Calculated properties

PBEsol gives a neutral Ta antisite on the Al site (Ta<sub>Al</sub>) (next to 5 Al, 8 Fe and 1 Ta) in TaFe<sub>4</sub>Al<sub>3</sub> (P4/mmm, no. 123) (32-atom cell, from the pure elements) a ΔE<sub>f</sub> of -0.16 eV.

r²SCAN predicts that a thin film exposing the (001) face of SrPtIn (about 14 Å thick (on the ordered crystal's own axes), with Ni for the outermost Pt) has a D(E) averaged from about 0.2 eV below to about 0.2 eV above E<sub>F</sub> of 0.510 states/eV per atom.

PBEsol gives copper germanium sulphide (Cm, no. 8) a D(E) averaged from about 0.4 eV below to about 0.4 eV above E<sub>F</sub> of 0.137 states/eV per atom.

r²SCAN predicts that α-dirubidium telluride (Pnma, no. 62) has a formation energy from the elements of -1.20 eV per atom.